First-principles data

Si–Si bond rupture in aqueous medium with F⁻ as the etching species (silicon represented by the cluster Si(OH)₃–SiH₃), 1 further explicit water, etchant at 1 mol/L, associative path / r2SCAN-D4/SMD//B3LYP-D4 (remark: this method missed its lab check; with so few waters the separated reactants lie too high, so the etchant seems too reactive) / free energy of the pre-reaction complex with respect to the isolated reactants at 25 °C: -24.0 kJ mol⁻¹ / G_rel of the 1st TS (forming Si–F bond, 25 °C, zero at separated reactants): -0.7 kJ mol⁻¹ / free energy of the adduct intermediate relative to the isolated reactants at 25 °C: -15.4 kJ mol⁻¹ / ΔG‡ measured from the separated reactants at 25 °C (TS2: Si–Si scission and H transfer): -3.3 kJ mol⁻¹ / ΔG of the product complex vs. separated reactants (25 °C): -113.1 kJ mol⁻¹
O + Zr system (two neutral atoms in free space), energies in the center-of-mass system, collision at zero impact parameter, lowest state found / scalar-relativistic ωB97M-V (remark: not checked against measurements) / minimum interatomic separation R_min in a collision at 1 eV: 1.284 Å / minimum interatomic separation R_min in a collision at 3 eV: 1.252 Å / minimum interatomic separation R_min in a collision at 10 eV: 1.168 Å / minimum interatomic separation R_min in a collision at 30 eV: 1.028 Å / minimum interatomic separation R_min in a collision at 100 eV: 0.834 Å / minimum interatomic separation R_min in a collision at 300 eV: 0.644 Å
Hf in place of one Co atom 3.8 Å below the Si-terminated CoSi2(111) surface, Hf relaxes off the site / r2SCAN+rVV10 on rescaled rev-vdW-DF2 geometries (remark: the same calculation in rev-vdW-DF2 missed its lab check on pure metals; the thin clean slab is slightly more stable with its upper planes slid; a host atom moved far off its site) / incorporation energy of Hf in place of Co with respect to crystalline Hf and ferromagnetic crystalline Co: 1.89 eV
Ga vacancy near the interface of Al2O3 on GaN(0001), in GaN, 6.1 Å from interface 1 (GaN (0001), Ga face, against Al₂O₃), 4 N neighbours / hybrid DFT (HSE06) (remark: one site in one model; this method missed its lab check) / 14N isotropic hyperfine interaction at the main spin-bearing atom, charge state -2: 39.4 MHz
self-trapped holes (peroxide, charge state +2) in amorphous Ga-Zn-O (Ga:Zn = 2:1), on atoms up to a few Å from a valence-band-edge O atom initially bound to Ga at 1.85 Å and to Zn at 1.91 and 1.94 Å / HISS (remark: a learned potential made the glass; not checked against measurements, and a related check on crystals missed; a single hole may be bound too weakly; one site in one model) / effective two-electron correlation energy (U_eff): -1.23 eV
dissociation of adsorbed Mo(CH₃NCH₂) into adsorbed Mo and adsorbed CH₃NCH₂ on the Si-terminated Mo₃Si(110) surface / harmonic transition-state theory on RPBE//rev-vdW-DF2 / log10 of the rate constant of the forward reaction in s⁻¹ at 200 °C: 0.6 / log10 of the rate constant of the forward reaction in s⁻¹ at 300 °C: 2.8 / log10 of the rate constant of the forward reaction in s⁻¹ at 400 °C: 4.2 / common logarithm of the rate constant of the back reaction in s⁻¹ per site, at 300 °C and unit coverages: 8.1
BP (F4̄3m), glide on (111) with slip vector 1/2[11̄0], glide-set slip / HSE06 on r2SCAN geometries (remark: not checked against measurements) / unstable stacking energy, atoms relaxed only perpendicular to the fault plane: 7801 mJ/m²
α-cristobalite SiO2(101) with 4.9 Si-H per nm², etch step (*O)3SiH + HF(g) + HF(g) → (*O)3SiF + HF(g) + H2(g) (HF replacing H, with a second HF as the proton's relay), 1.63 nm² cell / HSE06-D3(BJ)//r2SCAN+rVV10 with a CCSD(T) cluster correction (remark: not checked against measurements) / E_coads (both molecules before reaction, negative when bound): -0.58 eV / E(separated products) − E(separated reactants): -1.44 eV / reaction energy from separated reactants to adsorbed products: -1.73 eV / E_des (both gaseous products together): 0.29 eV
amorphous InGaZnO₄ (a-InGaZnO₄), H atom (of a hydroxyl; nearest O at 0.989 and 1.70 Å; its O has Zn at 1.92 Å (which has 3 O), Zn at 2.15 Å (5 O), In at 2.18 Å (7 O)) at interstitial H (charge -1; as a hydroxyl; nearest metals Zn at 2.5 Å, Zn at 2.6 Å, In at 2.6 Å, In at 2.8 Å and Ga at 2.9 Å) / DFT (r2SCAN) (remark: such values missed their lab check, which had only other elements; a learned potential made the glass; metals trap two of the electrons, and in HSE06 such forms are almost never as stable as charge +1; includes a lasting rearrangement of the glass) / ²H quadrupole coupling constant C_Q: 0.215 MHz / EFG asymmetry parameter η: 0.06
amorphous phase of In-Ga-Zn-O with 5:1:3 cation stoichiometry, O atom (neighbours Ga at 1.85 Å (which has 4 O), Zn at 2.00 Å (4 O), In at 2.11 Å (6 O); 2.42 Å from the defect) at interstitial H (charge 0; as H on metal; nearest metals Zn at 1.7 Å, In at 2.2 Å, Zn at 2.6 Å, Ga at 3.0 Å and Ga at 3.2 Å) / LAK on r2SCAN geometries (remark: a learned potential made the glass; the structure isn't a minimum in HSE06; this form is never the stable one in HSE06) / ¹⁷O Fermi contact term: -38.9 MHz / principal value of A(¹⁷O) with the smallest magnitude: -18.3 MHz / ¹⁷O hyperfine coupling Ayy (intermediate-magnitude principal value): -19.1 MHz / ¹⁷O hyperfine tensor eigenvalue of greatest magnitude: -79.3 MHz
amorphous Si₃N₄ surface with 4.3 NH₂ nm⁻² and 4.3 NH nm⁻², (1,3-cyclohexadiene)(p-cymene)ruthenium adsorbed on a full inhibitor layer of acetylacetone (enol) (bound by Hacac + NH2* → C5H7O2* + NH3; 3.4 per nm²), 1.16 nm² surface unit cell / transition-state theory on rev-vdW-DF2//r2SCAN+rVV10 (remark: not checked against measurements; one patch of a glass that a learned potential made; the slab has a lower form; with estimated vibrations) / Arrhenius Ea for molecular desorption at 250 °C: 0.65 eV / log10(k_des/s⁻¹) for molecular desorption at 150 °C: 11.2 / log10(k_des/s⁻¹) for molecular desorption at 250 °C: 12.7
gas-phase reaction PBr2 → PBr + Br / a collision-limit estimate on CCSD(T)//PBE0-D3(BJ) (remark: not checked against measurements) / log₁₀ of the upper-bound high-pressure-limit rate coefficient in s⁻¹ at 200 °C: -12.1 / log₁₀ of the upper-bound high-pressure-limit rate coefficient in s⁻¹ at 300 °C: -7.3 / log₁₀ of the upper-bound high-pressure-limit rate coefficient in s⁻¹ at 400 °C: -3.9
otherwise H-covered Si(001)-2×1, with its top layer of Ge, band of the antisymmetric B-H stretch of BH2 bonded to two Ge (one mode per cell) at the reacting site after the step B2H6(g) → BH3* + BH3(g) (at the two atoms of one dimer (bare Ge and bare Ge)), 2.4 nm² supercell / DFT-PBEsol (remark: the product may have lower forms) / average interatomic distance in the bonds that stretch: 1.208 Å
heavily scandium-doped ZnO (P63mc, 2.78% of the zinc replaced, 1.2×10²¹ dopant atoms/cm³), periodically doped with neutral impurities, r2SCAN cell parameters from before doping, excluding SOC / HSE06 on r2SCAN geometries (remark: this method missed its lab check) / calculated change in the gap between the host-like VBM and CBM on doping: -0.071 eV
tetragonal (P42/nmc) ZrO2 with Al on 6.25% of the cation sites, Ge on 3.12% of the cation sites and compensating vacancies on 1.56% of the O sites, stress-free, one quasi-random Zr29Al2GeO63 cell / hybrid DFT (HSE06) (remark: not checked against measurements; the tetragonal cell is distorted, and is tetragonal only on average) / one third of the trace of the optical dielectric tensor: 4.57
ZnSe (F4̄3m), extrinsic Frank partial, (111) stacking fault bounded by 1/3⟨111⟩ partials running along ⟨110⟩, minimum-energy core found, arrayed dipoles with a core-to-core spacing of 20 Å / DFT (r2SCAN) (remark: not checked against measurements) / minimum bond angle at the Zn core: 73 degrees / maximum bond angle at the Zn core: 153 degrees / min. ΔV_Voronoi/V_bulk, Zn core: -9.9 % / maximum Voronoi volumetric strain of an atom at the Zn core, relative to bulk: 8.5 %
amorphous In-Zn oxide (In:Zn = 1:1), Zn atom (bonded to 4 O; 3.69 Å from the defect) at an O vacancy (charge 0; the missing O was bonded to 2 In and 3 Zn; nearest metals Zn at 1.7 Å, In at 2.0 Å, Zn at 2.2 Å, Zn at 2.6 Å and In at 2.6 Å) / HSE06 on r2SCAN geometries (remark: such values missed their lab check; a learned potential made the glass) / ⁶⁷Zn quadrupole coupling constant (C_Q): 25.0 MHz
amorphous phase of In-Ga-Zn-O with 2:2:1 cation stoichiometry, O atom (bonded to 3 In and 1 Ga at 1.93 to 2.29 Å), pristine, quenched model 1 / DFT (r2SCAN) (remark: such values missed their lab check; a learned potential made the glass) / nuclear quadrupole coupling constant C_Q of ¹⁷O: 3.05 MHz / EFG asymmetry parameter η: 0.71
tetragonal (P42/nmc) ZrO2 with Sr on 3.12% of the cation sites and compensating vacancies on 1.56% of the O sites, clamped to the polar phase's (111) plane at -1% biaxial strain, in its own lowest orientation, one quasi-random Zr31SrO63 cell / DFT-PBEsol (remark: the same calculation in r2SCAN+rVV10 missed its lab check) / relative energy (polar Pca2_1 film = 0): 10.7 meV per formula unit
HfOsSi (Ima2), geometry optimized at the r²SCAN level, axis convention c < a < b / hybrid DFT (HSE06) / product of bulk resistivity and electron mean free path for current along a, with constant mean free path: 19.6 ×10⁻¹⁶ Ω m² / b-axis ρ₀λ figure of merit in the constant-mean-free-path approximation: 73.9 ×10⁻¹⁶ Ω m² / c-axis ρ₀λ figure of merit in the constant-mean-free-path approximation: 57.8 ×10⁻¹⁶ Ω m² / constant-mean-free-path ρλ (harmonic mean over the three principal axes): 36.6 ×10⁻¹⁶ Ω m²
amorphous TiO₂ with 4.1 OH per 100 Å² of surface, tricarbonyl(trimethylenemethane)ruthenium adsorbed on a full inhibitor layer of (dimethylamino)trimethylsilane (bound by SiMe3(NMe2) + H* → SiC3H9* + C2H7N; 3.4 per nm²), less one molecule per cell,, 1.46 nm² surface unit cell / transition-state theory on HSE06-D3(BJ)//r2SCAN+rVV10 (remark: not checked against measurements; one patch of a glass that a learned potential made; with estimated vibrations) / Arrhenius Ea for molecular desorption at 250 °C: 0.56 eV / log10(k_des/s⁻¹) for molecular desorption at 150 °C: 10.9 / log10(k_des/s⁻¹) for molecular desorption at 250 °C: 12.2 / log10(k_des/s⁻¹) for molecular desorption at 350 °C: 13.0
gaseous CrBr4, name: chromium tetrabromide / r2SCAN-D4//ωB97X-D3(BJ) (remark: not checked against measurements; a ground state's spin is unsure) / adiabatic ionization energy (AIE): 9.30 eV
HfZrO4 (Pc), interstitial O, polar orthorhombic phase, Hf and Zr in alternate (001) planes, charge -1, spin 1/2, about C1 symmetry, nucleus: O with 1 O at 2.00 Å, 2 Hf at 2.07 to 2.44 Å and 2 Zr at 2.11 to 2.87 Å, part of the defect and with the most spin / DD-PBE0 on HSE06 geometries (remark: this charge is never the stable one) / isotropic hyperfine interaction with the oxygen-17 nucleus: -58.5 MHz / A_dip(¹⁷O) (A∥ = A_iso + 2A_dip): -88.1 MHz / nuclear quadrupole coupling constant of ¹⁷O: -8.03 MHz / Voronoi spin population of the atom: 0.537 electrons
O_i defect in amorphous In-Zn oxide, cation ratio In:Zn = 2:1, site whose q = 0 optimized structure is a peroxide, cation distances 2.07 and 2.37 Å (both In) for one O, 2.02 Å (Zn), 2.26 Å (In) and 2.28 Å (In) for the other / HSE06 (relaxed in HSE06) (remark: a learned potential made the glass; not checked against measurements, and a related check on crystals missed; one site in one model; includes a lasting rearrangement of the glass) / effective two-electron correlation energy (U_eff): -0.43 eV